CaGe4O9 (space group C2)
functional: HSE06 hybrid DFT
theoretical band gap E_g: 5.17 eV

Ag2In2TeSe3 (space group C2)
functional: r2SCAN+rVV10
elastic constant C44: 18.0 GPa
elastic constant C55: 11.2 GPa
elastic constant C66: 18.8 GPa
elastic constant C15: -6.0 GPa
elastic constant C25: 0.2 GPa
elastic constant C35: 4.2 GPa

Rb3CeAc2Te6 (space group C2/m)
functional: r2SCAN+rVV10
electron effective mass along [100]: 21 mₑ
electron m* (∥ b): 21 mₑ

Ca2PdAl (space group R3m)
functional: r2SCAN+rVV10
formation energy per atom: -0.47 eV per atom

BiICl4 (space group C2/c)
functional: r2SCAN shifted to the HSE06 gap + spin-orbit coupling
theoretical optical absorption onset relative to E_g: 0.07 eV
absorption threshold for vertical transitions at α = 10 μm⁻¹: 3.50 eV
α_dir(589 nm): 0.00 per μm
ideal PCE at 0.5 μm absorber thickness (direct transitions only): 10.3 %

6H-PbI2 (space group P3m1)
functional: r2SCAN+rVV10
m_n* parallel to the (001) plane: 0.27 mₑ
conduction-band effective mass along c: 2.3 mₑ

Mn5PdPt4 (space group Pmmm)
functional: r2SCAN meta-GGA
magnitude of the spin contribution to the manganese magnetic moment in the presence of SOC: 4.04 μ_B

CsWBr6 (space group R3m)
functional: r2SCAN+U+rVV10
theoretical band gap E_g: 1.06 eV

RaCdOTe (space group P63mc)
functional: r2SCAN+rVV10
first-neighbor distance r(Cd–O): 2.12 Å
first-neighbor distance r(Ra–O): 2.68 Å
first-neighbor distance r(Cd–Te): 2.84 Å

KTiVBr6 (space group C2/c)
functional: r2SCAN+U+rVV10
conduction-band effective mass: 22.00 mₑ

Pd8Ga2As (space group C2/m)
functional: r2SCAN meta-GGA
bare intraband plasma frequency ħω_p: 3.66 eV
lowest bare plasma energy over all polarisations: 3.04 eV
negative of the ratio of the real to the imaginary part of the permittivity at 633 nm: 0.14
solar absorptance at zero transmittance: 40 %
luminous transmittance of a 10 nm thick film: 27 %
width of the photon-energy range with hyperbolic dispersion: 0.00 eV

Y2Th (space group R-3m)
functional: r2SCAN meta-GGA
absorptive part of the interband relative permittivity at 0.5 eV: 84
absorptive part of the interband relative permittivity at 0.75 eV: 58
absorptive part of the interband relative permittivity at 1 eV: 41
absorptive part of the interband relative permittivity at 1.25 eV: 29
absorptive part of the interband relative permittivity at 1.5 eV: 28
absorptive part of the interband relative permittivity at 2 eV: 29

LiCe3Pu3S8 (space group R-3m)
functional: r2SCAN meta-GGA
formation energy per atom: -2.18 eV per atom

ordered CaMg0.5Zn0.5 (space group Cmcm)
functional: r2SCAN meta-GGA
shear modulus μ: 13.5 GPa
Young's modulus (Y): 35.4 GPa
Poisson coefficient: 0.31
density: 2.52 g/cm3
bulk modulus (K): 30.8 GPa
A^U: 1.2

U2O2IBr (space group P4mm)
functional: r2SCAN+rVV10
oxygen electric field gradient (V_zz): -0.88 ×10²¹ V/m²
electric field gradient asymmetry η at the oxygen nucleus: 0.28
magnitude of C_Q(O): 0.544 MHz
max. NQR freq. (O): 0.161 MHz
iodine electric field gradient (V_zz): -1.73 ×10²¹ V/m²
electric field gradient asymmetry η at the iodine nucleus: 0.84

NpOCl3 (space group P42/mnm)
functional: r2SCAN+rVV10
average volume per atom: 25.5 Å³ per atom

Rh2PtSn (space group P4/mmm)
functional: r2SCAN meta-GGA
color coordinate L*: 83
CIE 1976 a* coordinate: -1
b*: 3
CIELAB chroma C*: 3

Zr9Ta4Pt (space group P63/mmc)
functional: r2SCAN meta-GGA
Zr 4d contribution to N(E_F) in states per eV per Zr atom: 1.04
Ta 5d contribution to N(E_F) in states per eV per Ta atom: 0.93
Pt 5d contribution to N(E_F) in states per eV per Pt atom: 0.30

LiAg(NO3)2 (space group C2/c)
functional: r2SCAN meta-GGA
CB effective mass m_e* at 19° from the a* direction: 1.2 mₑ
electron m* (∥ b): 1.8 mₑ
effective mass m_n* for electrons 19° away from the c axis: 6.3 mₑ

Ca3Mg3In2Ga (space group P-62m)
functional: r2SCAN meta-GGA
bare intraband plasma frequency ħω_p: 4.08 eV
lowest bare plasma energy over all polarisations: 3.31 eV
first (lowest) plasmon energy: 11.51 eV
negative of the ratio of the real to the imaginary part of the permittivity at 633 nm: 0.56
solar absorptance at zero transmittance: 35 %
luminous transmittance of a 10 nm thick film: 27 %

CoMn2S4 (space group Fd-3m)
functional: r2SCAN meta-GGA
mean atoms-in-molecules (AIM) basin volume for Co: 12.5 Å^3
mean atoms-in-molecules (AIM) basin volume for Mn: 9.8 Å^3
mean atoms-in-molecules (AIM) basin volume for S: 22.3 Å^3

Ba5LaPt4 (space group C2/m)
functional: r2SCAN meta-GGA
remark: metallic, and in good metals electrons carry most of the heat
B/G ratio: 2.06
P-wave velocity V_P: 2.45 km/s
shear wave velocity: 1.33 km/s
mean sound velocity v_m: 1.48 km/s
Debye temperature θ_D: 131 K
κ_L,min: 0.25 W m⁻¹ K⁻¹

NaZnScCl6 (space group P-31c)
functional: r2SCAN+rVV10 shifted to the HSE06 gap
RI at 589 nm (polarization ⊥ c): 1.83
n_c(589 nm): 1.80

ScCoPdSn (space group F-43m)
functional: r2SCAN meta-GGA
Bader partial charge averaged over Sc sites: 1.53 e
Bader partial charge averaged over Co sites: -0.37 e
Bader partial charge averaged over Pd sites: -1.10 e
Bader partial charge averaged over Sn sites: -0.06 e